As measured, MgGeO3 (phase not stated) has a formation enthalpy of -1208.3 kJ/mol (298 K). MgGeO3 [R32] was studied in PBEsol+D3(BJ) (remark: doubtful: it includes the strain energy of another functional's geometry), where its formation energy equals -2.23 eV per atom.
Lu$_2$PtAl$_3$ [R-3m] (constrained to the La$_2$PtAl$_3$ lattice) was studied in r²SCAN, where its resistivity times mean free path, ρλ (along c) equals 11.98 10⁻¹⁶ Ω m².